gallium vacancy near the interface of Si3N4 with the two polar faces of Al0.25Ga0.75N, 3.2 Å into the Al0.25Ga0.75N from interface 1, the metal face, (0001), of Al0.25Ga0.75N against Si3N4, at a site bonded to 4 N, Fermi level at the VBM of Al0.25Ga0.75N, against α-Ga; HISS (remark: one site in one model; a hybrid's energy for a metal is a doubtful reference; not checked against measurements); formation energy (q = 0): 7.42 eV; formation energy (q = -1): 9.49 eV; formation energy (q = -2): 11.92 eV; formation energy (q = -3): 14.79 eV
SiH2 on Ru/Si-terminated CsCl-type RuSi(110) precovered with 14.4 Si atoms per square nanometre, 0.97 nm² cell; optB88-vdW//rev-vdW-DF2 (remark: the same calculation in rev-vdW-DF2 missed its lab check on clean surfaces; the surface itself rearranges); formation energy ΔEf with respect to gaseous SiH4 and H2: -0.35 eV; ΔE_ads relative to the clean surface (positive = weaker adsorption): 0.37 eV
NH2 adsorbed on CO-precovered Ru(0001) with 9.8 CO per nm², 1.02 nm² cell; r2SCAN+rVV10//rev-vdW-DF2 (remark: the same calculation in rev-vdW-DF2 missed its lab check on clean surfaces); formation energy ΔEf with respect to gaseous NH3 and H2: -0.80 eV; ΔE_ads relative to the clean surface (positive = weaker adsorption): 0.01 eV
vanadium in place of silicon close to where SiO2 meets the polar surfaces of the 4H polytype of SiC, 1.3 Å into the 4H-SiC from interface 2, the C face, (000-1), of 4H-SiC against SiO2, at a site bonded to 4 C, Fermi level at the VBM of 4H-SiC, against bcc V and Si; r2SCAN meta-GGA (remark: one site in one model; includes a wider rearrangement of the stack; not converged with the cell's size; not checked against measurements); formation energy (q = -2): 6.67 eV; formation energy (q = -3): 9.78 eV
a P vacancy near the interface of HfO2 on In-terminated InP(001), 2.0 Å into the InP from interface 2, the lower cation-terminated (001) face of InP against HfO2, at a site bonded to 4 In, Fermi level at the VBM of InP, against black P; HISS (remark: one site in one model; includes a wider rearrangement of the stack; not checked against measurements); formation energy (q = 0): 3.04 eV; formation energy (q = -1): 4.49 eV
Cl_i in amorphous InGaZnO4, at a site where it rests at charge -1 as a chloride ion, with Cl bonded to Zn at 2.42 Å, Zn at 2.45 Å, Fermi level at the conduction band minimum, against ½Cl2; r2SCAN meta-GGA (remark: a learned potential made the glass; not checked against measurements; one site in one model; includes a lasting rearrangement of the glass); defect formation energy, q = -1: -0.92 eV
Ni(NO) on the Ni/Si-terminated NiSi(010) surface (b < a < c setting); rev-vdW-DF2 (remark: this method missed its lab check); ΔEf [Ni(s), NH3(g), H2O(g), H2(g) reference]: 1.68 eV
COOH on Mo(321) precovered with 1.2 ethylbenzene molecules per nm², 1.67 nm² cell, PhEt: ethylbenzene; r2SCAN+rVV10//rev-vdW-DF2 (remark: the same calculation in rev-vdW-DF2 missed its lab check on clean surfaces); formation energy taking H2O(g), CH4(g) and H2(g) as reference states: 0.36 eV
Pt on PtSi(011) (b < a < c), Si-terminated and precovered with 5.1 Cl adatoms/nm², 1.58 nm² cell; rev-vdW-DF2 (remark: this method missed its lab check on clean surfaces; the surface itself rearranges); ΔEf (reference: Pt(s)): 0.96 eV; ΔE_ads relative to the clean surface (positive = weaker adsorption): 0.45 eV
CH3CH2CH2 adsorbed on Si-terminated ZrSi2(021) (c < a < b); r2SCAN+rVV10//rev-vdW-DF2 (remark: the same calculation in rev-vdW-DF2 missed its lab check); formation energy ΔEf with respect to gaseous CH4 and H2: 0.93 eV
SiHI2 at Si-terminated WSi2(112) (tetragonal polymorph) precovered by 6.4 CH per nm², 1.24 nm² cell; r2SCAN+rVV10//rev-vdW-DF2 (remark: the same calculation in rev-vdW-DF2 missed its lab check on clean surfaces; the surface itself rearranges; the layer rearranges into a higher form than its reference, and a lower one may exist); formation energy taking HI(g), SiH4(g) and H2(g) as reference states: -2.34 eV
Mg substituting for Hf near the a-HfO2/a-InGaZn4O7 interface, 0.7 Å into the amorphous HfO2 from interface 1, at a site bonded to 5 O, Fermi level at the VBM of amorphous InGaZn4O7, against hcp Mg and hcp Hf; HISS (remark: one site in one model; not converged with the cell's size; a hybrid's energy for a metal is a doubtful reference; not checked against measurements); formation energy (q = +2): 2.00 eV; formation energy (q = -2): 10.45 eV
near-interface As_Ga in the Al2O3/As-terminated GaAs(001) system, 8.1 Å into the GaAs from interface 2, the lower As-terminated (001) face of GaAs against Al2O3, at a site bonded to 4 As, Fermi level at the VBM of GaAs, against grey As and α-Ga; HISS (remark: one site in one model; a hybrid's energy for a metal is a doubtful reference; not checked against measurements); formation energy (q = +2): 1.34 eV; formation energy (q = +1): 1.86 eV; formation energy (q = 0): 2.76 eV
H on IrSi(011) (b < a < c), Si-terminated and precovered with 8.9 Cl adatoms/nm², 1.57 nm² cell; r2SCAN+rVV10//rev-vdW-DF2 (remark: the same calculation in rev-vdW-DF2 missed its lab check on clean surfaces); formation energy E_f with respect to gaseous H2: -0.81 eV; ΔE_ads relative to the clean surface (positive = weaker adsorption): -0.28 eV
SiH3SiH2SiH2 on Co/Si-terminated CoSi(100) with 3.4 preadsorbed CH2CHCH2 per nm², 1.17 nm² cell; RPBE//rev-vdW-DF2 (remark: the same calculation in rev-vdW-DF2 missed its lab check on clean surfaces; the layer rearranges into a higher form than its reference, and a lower one may exist); formation energy ΔEf with respect to gaseous SiH4 and H2: 0.68 eV
Al-terminated NiAl(100) slab carrying adsorbed Ni(CH3CH(CH2)NCHCHNCH(CH3)CH3); RPBE//rev-vdW-DF2 (remark: the same calculation in rev-vdW-DF2 missed its lab check); ΔEf [Ni(s), CH4(g), NH3(g), H2(g) reference]: 7.45 eV